First-principles data

We ran r2SCAN on As1 Ga2 Ge2 [I4₁/amd, No. 141] and found that its formation enthalpy is -0.13 eV/atom.
When Cu3In2CrO6 [P63/mcm] is calculated with r2SCAN+U, the frequency of the most intense IR-active mode is 441 cm⁻¹, the maximum IR mode intensity is 3205 km/mol per formula unit, the volume-normalized sum of all IR mode intensities is 36.33 km/mol per Å³, the strongest IR peak intensity normalized to the sum of all IR intensities is 57 % and the highest Γ-point phonon frequency without LO–TO splitting is 727 cm⁻¹.